First-principles data

With HSE06 on r2SCAN geometries, we obtain for an O atom (bonded to 3 In and 1 Ga; 3.79 Å from the defect) at interstitial H (charge -1; as a hydroxyl; nearest metals Ga at 2.3 Å, In at 2.8 Å, In at 2.9 Å, In at 3.2 Å and In at 3.3 Å) in amorphous InGaZnO4 (remark: such values missed their lab check; a learned potential made the glass; it may ionize in a larger cell; metals trap two of the electrons, and in HSE06 such forms are almost never as stable as charge +1) a ¹⁷O QCC (C_Q) of 1.78 MHz.